DFT results

Within BEEF-vdW, orthorhombic V-Au compound VAu₂ (Cmcm) (uniaxial strain ε = -3% along [100]) is found to have a magnetic moment per atom of 0.00 μB/atom.
cubic Np-Sn compound NpSn₃ (Pm3̄m) ((001) plane strained biaxially by +4.5%, remaining dimensions unchanged) was studied in GGA-PBEsol, where its magnetic moment per atom equals 0.00 μB/atom.
Within r²SCAN-L, D019 Fe3Ge (P63/mmc) is found to have a magnetic moment per atom of 1.64 μB/atom. In experiments on it, the saturation moment per atom is 1.65 μB (ε (hexagonal)).
monoclinic Co-In-Cu compound CoInCu₄ (Pm) was studied in GGA-PBEsol, where its magnetic moment per atom equals 0.21 μB/atom.
Within HSE06, rhombohedral Eu₃SnZnTe₅ (europium tin zinc telluride) (R3m) ((0001) plane strained biaxially by +3%, remaining dimensions unchanged) is found to have a magnetic moment per atom of 2.10 μB/atom.
Within optB88-vdW, tetragonal Mo-Co compound Mo₈Co (I4/mmm) is found to have a magnetic moment per atom of 0.25 μB/atom.
Ba2OsAs2 (I4/mmm) was studied in r²SCAN, where its magnetic moment per atom equals 0.07 μB/atom.
monoclinic NbGdO₄ (biaxial ε∥ = +1%, (001) plane) was studied in HSE06, where its magnetic moment per atom equals 1.17 μB/atom.
Within GGA-PBEsol, orthorhombic Mn-Fe-Co-Ni compound MnFe₂CoNi (Fmm2) (uniaxial strain ε = +2% along [010]) is found to have a magnetic moment per atom of 1.50 μB/atom.
monoclinic H₄MnO₂Cl₂ (C2/m) (uniaxial strain ε = +3% along [001]) was studied in LDA+U (remark: not the ground state), where its magnetic moment per atom equals 0.56 μB/atom.
Within HSE03, triclinic Mn-Ni-Au compound MnNi₄Au (P1̄) (remark: not the ground state) is found to have a magnetic moment per atom of 0.44 μB/atom.
monoclinic TiVPtS₆ (titanium vanadium platinum sulfide) (Cm) was studied in PBEsol+SOC, where its magnetic moment per atom equals 0.11 μB/atom.
orthorhombic Ni₃Ir₂CoGeSi₅ (Pmm2) was studied in r²SCAN, where its magnetic moment per atom equals 0.05 μB/atom.
Within r²SCAN, LaMnC2 (P41) is found to have a magnetic moment per atom of 0.57 μB/atom.
Cr2HgN (Pmmn) was studied in GGA-PBEsol, where its magnetic moment per atom equals 0.62 μB/atom.
Within r²SCAN, trigonal Zr-Pd-Mn-Al compound Zr₂PdMn₃Al₂ (P3m1) (FM ordering) is found to have a magnetic moment per atom of 1.26 μB/atom.